formula & symmetry & system & theory & remark & result \\
\hline
gaseous SbH2(OtBu) & - & name: (tert-butoxo)dihydridoantimony & binary-encounter-Bethe (BEB) theory on Hartree-Fock orbitals with an ωB97M-V threshold & not checked against measurements & total EI cross section (10 eV) 0.125 Å²; total EI cross section (12 eV) 0.656 Å²; total EI cross section (15 eV) 2.19 Å²; total EI cross section (20 eV) 5.93 Å²; total EI cross section (30 eV) 11.4 Å²; total EI cross section (50 eV) 15.9 Å² \\
RhSi & Pnma & Ni migration by the vacancy mechanism, on Rh's site, paired with a vacancy of Rh, axes b < a < c & optB86b-vdW on r2SCAN geometries & not checked against measurements & solute–vacancy binding enthalpy at 0 K (positive when the pair is bound) 0.16 eV \\
amorphous In-Ga oxide (In:Ga = 3:1) & - & O atom (bonded to 3 In; 2.37 Å from the defect) at an O vacancy with one H 2.3 Å away (charge -1; as H on metal; the missing O was bonded to 3 In; the metals nearest to the vacant site are In at 1.3 Å, In at 2.0 Å, In at 2.5 Å, In at 3.7 Å and In at 3.8 Å) & HSE06 on r2SCAN geometries & such values missed their lab check; a learned potential made the glass; the structure isn't a minimum in HSE06; it may ionize in a larger cell; metals trap two of the electrons, and in HSE06 such forms are almost never as stable as charge +1 & oxygen-17 quadrupolar coupling C_Q 4.01 MHz \\
the aqueous cleavage of the Si-O bond of Si(OH)3-OPO(OH)2 (a cluster model of phosphosilicate glass) by water (helped by H3PO4) & - & 3 further explicit waters, etchant at 1 mol/L, associative path & ωB97M-V/SMD//B3LYP-D4 & this method missed its lab check; the change with temperature is unreliable & Gibbs free energy of activation ΔG‡ at 80 °C for the greatest climb from the reactants or any previously reached minimum 48.9 kJ mol⁻¹; common logarithm of the transition-state theory (TST) rate per bond per second in 1 molar etchant at 80 °C 5.6 \\
(CH$_{3}$)$_{3}$CNH$_{2}$* on PF$_{3}$-precovered Rh(111), 3.0 PF$_{3}$ nm⁻² & - & 1.01 nm² of surface per periodic cell & rev-vdW-DF2 & - & nearest surface Rh distance from adsorbate N 2.16 Å; r$_{max}$(C–C), adsorbate-internal bonds 1.54 Å; adsorbate C–N bond length 1.51 Å \\
surface step cyclo[CH(SiH$_{3}$)CHCHCHCH]* → (Cp)* + SiH$_{3}$* on the Si-terminated ZrSi$_{2}$(021) surface (axes c < a < b) & - & - & RPBE//rev-vdW-DF2 & not checked against measurements & energy of reaction with all species adsorbed separately -0.76 eV \\
OH-terminated β-Ga$_{2}$O$_{3}$(010) with 5.8 terminal and 5.8 bridging hydroxyls per nm² & - & O atom (in C4H10GaO3; bonded to C and O) of the adsorbed product of the step O-GaEt2* + O3 → O-GaEt(CH2CH2-OOOH)* (earlier: GaEt3 binds at O-H and loses Et as C2H6), coverage = 0.73/nm2 & r2SCAN ΔSCF on r2SCAN+rVV10 geometries & not checked against measurements; the product may have lower forms & initial-state term of ΔE$_{B}$(O 1s) relative to O bonded to O in gaseous O$_{3}$ -0.90 eV \\
disilicon dinitride oxide & - & O PKA, sinoite structure, axes c < b < a, PKA bonded to 2 Si, 200-atom supercell, 0 K, recoil about 3° off the line of one of its bonds, towards that neighbour, 3° from the nearest bond direction, 84° from the c axis, impact parameter 0.1 Å to the Si atom 1.6 Å ahead & r2SCAN molecular dynamics & - & peak displacement of the struck atom (35.7 eV recoil) 2.45 Å; peak displacement of the struck atom (42.8 eV recoil) 2.98 Å \\
atomic H on mixed-terminated (Al/Sc) Al$_{3}$Sc(111) precovered with 4.3 N(CH$_{3}$)$_{2}$ species per nm² & - & 1.16 nm² of surface per periodic cell & rev-vdW-DF2 & this method missed its lab check on clean surfaces & formation energy referenced to gas-phase H$_{2}$ -0.30 eV; adsorption energy difference from the bare surface (positive if weaker) 0.13 eV \\
otherwise clean Si(111)-2×2 with adatoms & - & band of the Ge-H stretch of GeH bonded to three Si (one mode per cell) at the reacting site before the step Cl* + H* → HCl(g) (at an adatom and the nearest rest atom (Si-Cl and Ge-H)), cell covering 1.5 square nanometres & rev-vdW-DF2 & - & avg. bond length (stretching bonds) 1.554 Å \\
amorphous Ga-Zn oxide (Ga:Zn = 1:1) & - & Ga atom (bonded to 4 O at 1.82 to 1.89 Å) (the lower in coupling of 2 such), defect-free, quenched sample 6 & r2SCAN with semicore states & such values missed their lab check; a learned potential made the glass & gallium-71 quadrupolar coupling C_Q 16.5 MHz \\
hafnium interstitial in amorphous MoN & - & optimized from starting points in the largest free-volume pockets, avg. over sites & r2SCAN & a learned potential made the glass & Bader charge of Hf at its equilibrium site 2.18 e; volume of the Bader basin of Hf at its resting site 10.9 Å3; magnetic moment of Hf at rest 0 μB; first-neighbour distance of the Hf atom at its local energy minimum 2.07 Å \\
nitrided SiO$_{2}$ on the (11$\bar{2}$0) face of 4H-SiC & - & Si atom (bonded to 4 C at 1.88 to 1.90 Å; 4.2 Å from the defect's centre; 6.8 Å into the 4H-SiC from the other interface) at interstitial H (charge +1; 7.3 Å into the 4H-SiC from the interface) in a stack & r2SCAN ΔSCF on HSE06 geometries & atoms' shifts narrowly missed their lab check; one small model of the interface; the frozen core made Si's shifts 12% too large in test molecules & Si 2p core-level shift relative to the same atom in the defect-free structure 0.38 eV \\
the reaction WO2Cl2* → WOCl2* + O* on Si-terminated tetragonal WSi2(112) precovered with 18.5 W per nm² & - & 1.24 nm² cell & r2SCAN+rVV10//rev-vdW-DF2 & the same calculation in rev-vdW-DF2 missed its lab check on clean surfaces' barriers; the barrier may be too high, as the path starts above the reactants' lowest state; the surface itself rearranges; the layer is metastable; only an estimate, as no saddle converged; further bonds break past the saddle & transition-state level on the energy profile, with the gas-phase reactant as zero -7.42 eV \\
amorphous indium-zinc oxide (2:1 In:Zn) & - & In atom (bonded to 6 O at 2.07 to 2.34 Å), quenched sample no. 6, free of defects & r2SCAN with semicore states & such values missed their lab check, which had only other elements; a learned potential made the glass & C_Q(¹¹⁵In) -259 MHz \\
non-crystalline In–Ga–Zn oxide with [In]:[Ga]:[Zn] = 1:3:6 & - & O atom (bonded to 2 Ga and 1 Zn; 3.67 Å from the defect) at interstitial H (charge -1; as a hydroxyl; nearest metals Zn at 2.3 Å, Zn at 2.4 Å, Ga at 2.6 Å, Zn at 2.6 Å and In at 3.0 Å) & r2SCAN & not checked against measurements; a learned potential made the glass; metals trap two of the electrons, and in HSE06 such forms are almost never as stable as charge +1; includes a lasting rearrangement of the glass; without the cell's charged background, about 0.2 eV higher per unit of positive charge; with the core hole its sign may differ & initial-state O 1s core-level binding energy shift relative to the O average in the defect-free film -0.01 eV; initial-state contribution to the O 1s binding energy shift, referenced to the same atom with no defect present 0.10 eV \\